First-principles data

Calculations on a (100)-oriented surface of tetragonal Al1 Cu3 Ni4 (I4/mmm) (3.6 Å film) with r²SCAN yield a mean distance to the nearest neighbour of 2.400 Å, a distance between the film's outermost nuclei of 2.134 Å and a shortest distance between two atoms of 2.396 Å.
With BEEF-vdW, we obtain for triclinic Mo3 S4 Se4 Ta1 (P1) a density of states within about 0.4 eV of the Fermi level of 0.304 states/eV per atom.
Calculations on a (010)-oriented surface of monoclinic C1 Ge9 (Cm) (5.8 Å film) with HSE06 yield a work function of 4.9 eV.
Calculations on an antimony atom occupying a tantalum lattice site (site 4 of 4) in a sheet of Se10 Ta4 W1 (1 in 8) with r2SCAN+SOC (remark: doubtful: it includes the strain energy of another functional's geometry) yield a substitution energy of 3.5 eV.
With HSE06, we obtain for the (110) surface of TiNb4Mo5 (P4/mmm) (9.0 Å film) (remark: doubtful: it includes the strain energy of another functional's geometry) a surface energy of 2.7 J/m2.
With LDA, we obtain for monoclinic Ag4 Sb1 Se4 (C2/m) (remark: doubtful) a density of states within about 0.2 eV of the Fermi level of 0.294 states/eV per atom.
With r²SCAN, we obtain for a neutral oxygen vacancy (next to 1 Sc) in rhombohedral La3 O6 Sc1 (R-3) (40-atom cell) a mean outward shift of the defect site's first shell of neighbours of 0.065 Å and a largest shift of a host atom of 0.078 Å.
Calculations on tetragonal Ir9 Sc1 Ti2 (P4/mmm) with LDA yield a density of states within about 0.4 eV of the Fermi level of 0.849 states/eV per atom.
With r²SCAN, we obtain for rhombohedral Co4 Cu2 Ni1 (R3m) a calculated band gap of 0.0 eV.
With PBEsol, we obtain for a titanium atom occupying a cobalt lattice site in epsilon-CoSi (1 in 16) (remark: doubtful: the moment doesn't fit the electron count, so bands are partly filled on this k-mesh) a net spin moment of the cell of 1.784 μB and a largest spin moment on one atom of 0.375 μB.
With PBEsol, we obtain for a chlorine atom occupying an oxygen lattice site (5-fold site) in monoclinic O6 Sr2 Te1 Zn1 (C2/m) (1 in 24) a substitution energy of 2.8 eV.
Calculations on a (110)-oriented surface of cubic Mn1 Rh2 Zr1 (Fm-3m) (6.6 Å film) with r²SCAN (remark: doubtful: it includes the strain energy of another functional's geometry) yield a surface energy of 1.9 J/m2.